Simulation summary

Compound	Case	Functional	Remark	Result
clean (101) face of TiO2 in the anatase structure	C atom (bonded to 3 H and Si; one of 3 alike) of intact adsorbed SiHMe3, surface coverage 0.86 nm⁻²	r2SCAN on r2SCAN+rVV10 geometries	-	ground-state Bader charge of C -0.73 e; QTAIM charge of C in the presence of the core hole, including the hole's charge -1.42 e; increase in the adsorbate's Bader electron population with the core hole (an overestimate of the charge transfer) 0.07; spread of the C 1s initial-state shifts across like atoms (highest minus lowest) 0.14 eV
bare Al(111)	C atom (bonded to 3 H and N; one of 6 alike) of intact adsorbed ZrCp(NMe2)3, coverage 0.91 per nm²	r2SCAN on r2SCAN+rVV10 geometries	partly dissociated, with a bond stretched by over 18%	ground-state Bader charge of C 0.29 e; spread of the C 1s initial-state shifts across like atoms (highest minus lowest) 0.26 eV
hydroxylated cubic bixbyite In2O3(111) (3.4 bridging OH/nm²)	C atom (in CHO2; bonded to H and 2 O) of reacted HCOOH (split into CHO2 (on In) and H (on O)), surface coverage 0.56 nm⁻²	r2SCAN on r2SCAN+rVV10 geometries	other products may be lower; less sure, as electrons probably drifted into a level that the hole pulls down	QTAIM charge of C in the presence of the core hole, including the hole's charge 0.49 e; increase in the adsorbate's Bader electron population with the core hole (an overestimate of the charge transfer) 0.37
amorphous HfO2 bearing 6.7 OH groups per square nanometer	C atom (in C6H17HfN2O; bonded to 3 H and N; one of 2 alike) of the adsorbed product of the step O-Hf(NEtMe)3* + H2O → O-Hf(NEtMe)2(OH)* + HNEtMe (earlier: Hf(NEtMe)4 binds at O-H and loses NEtMe as HNEtMe), surface coverage 0.84 nm⁻²	r2SCAN on r2SCAN+rVV10 geometries	one small patch, and a learned potential made the glass; the product may have lower forms	ground-state Bader charge of C 0.40 e; QTAIM charge of C in the presence of the core hole, including the hole's charge -0.78 e; increase in the adsorbate's Bader electron population with the core hole (an overestimate of the charge transfer) 0.12; spread of the C 1s initial-state shifts across like atoms (highest minus lowest) 0.06 eV